First-principles data

hydrolysis of the Ta–N bond by liquid water in the TaO(OH)₂-NHTaO(OH)₂ cluster model of an oxidized tantalum nitride surface, 3 further explicit waters, in pure water, hydrolysis by ωB97M-V/C-PCM//B3LYP-D4 (remark: this method missed its lab check; the change with temperature is unreliable; the metal has fewer neighbors than in many solids, so may react far more easily than its film; the metal may hold too few waters; ωB97M-V's barriers on metals are below measured ones; forms with a further bridge, which can be much lower, were left out) → decadic logarithm of the Eyring–Polanyi rate per bond in s⁻¹ at 80 °C in neat water 5.3, decadic logarithm of the Eyring–Polanyi rate per bond in s⁻¹ at 160 °C in neat water 6.8
neutral Si–N hydrolysis of Si(NH₂)F₂-NHSiH₃ (Si3N4 cluster model) in water, 3 further explicit waters, in pure water, associative path by LC-ωPBE-D3(BJ)/SMD//B3LYP-D4 (remark: this method missed its lab check; the change with temperature is unreliable; probably overstates the barrier, as another protonated group would leave first; another path, with a much lower barrier, may be taken instead; ωB97M-V's Si-N barriers are far below those from measured etch rates) → decadic logarithm of the Eyring–Polanyi rate per bond in s⁻¹ at 80 °C in neat water 4.8, decadic logarithm of the Eyring–Polanyi rate per bond in s⁻¹ at 160 °C in neat water 5.5